When Ge1 Pt4 Si2 Sn1 Zr4 (Pm) (uniaxial [001] strain of +1.2%) is calculated with evGW@r2SCAN, the calculated direct band gap is 1.553 eV. When MgCdGe2O4 (Pmm2) is calculated with rev-vdW-DF2, the calculated direct band gap is 0.547 eV.